Calculated properties

| formula | symmetry | system | theory | remark | net spin magnetic moment ms at defect charge -2 [Bohr magnetons] |
|---|---|---|---|---|---|
| monoclinic HfO2 | P21/c | Lu on Hf's site next to interstitial Li | HSE | some electrons of Lu_Hf–Li_i(-2) may be the host's own | 0 |